Computed values

compound  symmetry  theory  remark  energy of formation [eV/atom]
Pt2Cu2InSn  I4mm  MACE-MPA-0 (machine-learned potential)  -  -0.33
Sr2CdI6  P-31m  mBEEF  doubtful: it includes the strain energy of another functional's geometry  -1.60
K3Ta2NbO9  Cmmm  HSE  -  -2.69
Pt3SiGe4  R3m  optB88-vdW  -  0.01
Pb$_{5}$SnS$_{4}$Se$_{2}$  P-3m1, #164  GGA-PBEsol  -  -0.53
BaAu$_{3}$Ga$_{2}$  P6/mmm, #191  AM05  -  -0.48
Pb2Cl5F  I4mm  HSE  -  -1.03
TiZr$_{2}$N$_{3}$  P6$_{3}$/mmc, #194  r²SCAN  -  -1.75